Simulation summary

With hybrid DFT (HSE06), we obtain for Ge_Ti in tetragonal barium titanate (space group P4mm, tetragonal) (remark: the perfect host is probably unstable at 0 K; this charge state isn't settled) a nearest-neighbor Ge-O distance (charge state +2) of 1.76 angstrom, a displacement of Ge from the lattice site in charge state +2 of 0.44 angstrom, a nearest-neighbor Ge-O distance (charge state +1) of 1.81 angstrom, a displacement of Ge from the lattice site in charge state +1 of 0.23 angstrom, a nearest-neighbor Ge-O distance (charge state 0) of 1.84 angstrom and a displacement of Ge from the lattice site in charge state 0 of 0.03 angstrom.